First-principles data

Ru1 Se1 Si1 in Pmn21, orthorhombic, temperature: 300, grain: 20 by r²SCAN+rVV10 => lattice thermal conductivity along the most conductive direction at 300 K (BTE, r2SCAN) 27.87 W/mK, r2SCAN-BTE orientationally averaged lattice thermal conductivity at 300 K in the isotopically pure limit 28.72 W/mK, Γ_4ph/Γ_total of heat-carrying phonons at 300 K (r2SCAN, BTE) 2.3 %, Λ at κ_cum/κ_L = 0.5 (r2SCAN phonon BTE, 300 K) 66.3 nm, lattice contribution to the thermal conductivity along a at 300 K (Boltzmann transport, r2SCAN functional) 27.87 W/mK, r2SCAN lattice thermal conductivity κ_L in the b direction at 300 K from the phonon Boltzmann equation 23.98 W/mK
I1 P1 Te1 in R3m, rhombohedral by HSE06+D3 (remark: without LO-TO splitting) => highest phonon wavenumber at q = 0 (without LO–TO splitting) 340 cm⁻¹
Ca2 Ge1 Sn1 Te4 in Cm, monoclinic by r²SCAN+rVV10 => G-modulus 21 GPa, E 53 GPa
(110) Cs3 F10 K1 Na2 O2 Y2 surface in Immm, orthorhombic by r²SCAN+rVV10 => surface energy per unit area 0.4 J m⁻²
Ba3 Na1 Nd3 O20 Si6 in Ama2, orthorhombic by DFT-r2SCAN => fraction of the positive contribution to thermal expansion canceled by modes with negative Grüneisen parameters at 300 K (r2SCAN) 1 %, mean linear thermal expansion coefficient at 300 K within the full quasi-harmonic approximation (r2SCAN) 8.1 ppm/K, largest principal thermal expansion coefficient at 300 K calculated with r2SCAN 12.1 ppm/K, lowest principal thermal expansivity at 300 K from r²SCAN 5.6 ppm/K, lowest axial thermal expansivity at 300 K from DFT with the r2SCAN functional 5.6 ppm/K, range of linear CTE across the three axes (r2SCAN, 300 K) 6.6 ppm/K
Sc1 Te2 Tl1 in R-3m, rhombohedral by DFT-HSE06 => computed direct gap E_g^dir 1.09 eV, computed E_g (with SOC) 0.38 eV
H10 Li1 Ni6 Rh1 in Cmmm, orthorhombic by DFT-r2SCAN => crystallographic density D_x 6.41 g/cm3, formation energy with respect to competing phases 81 meV atom⁻¹, atomization energy per atom 3.27 eV per atom, total density of states (TDOS) at E_F 0.33 per eV per atom
Co1 La1 O6 Te1 in P312, trigonal, temperature: 300 by DFT-r2SCAN => phonon thermal conductivity along the c axis at 300 K from r2SCAN Boltzmann transport calculations 7.97 W/mK
S3 Sc1 Sn1 in P3112, trigonal by r²SCAN, without spin-orbit coupling, averaged at 300 K, over all directions => avg. m_h* 0.57 mₑ
BeCN2 in Cmc21, temperature: 300 by PET-MAD, anharmonic (SCPH), on a structure that the potential relaxed and DFT didn't => σ^A (300 K, SCPH, MLIP, no zero-point motion) 0.14
full-Heusler Li2TlBi by DFT-r2SCAN => volume 23 Å³ per atom
As2 Ga2 O1 Sr1 in R3m, rhombohedral by r²SCANh => static dielectric constant 12